Computed values

We ran SCAN on the (001) surface of TiB (Pnma) (9.1 Å film) and found that its work function Φ is 3.75 eV.

Experimentally, WN (phase not stated) has a work function of 5 eV. We ran PBE on the (10$\bar{1}$0) face of hexagonal WN (tungsten mononitride) (P6$_{3}$mc) (d$_{slab}$ = 10.0 Å) and found that its work function Φ is 4.81 eV.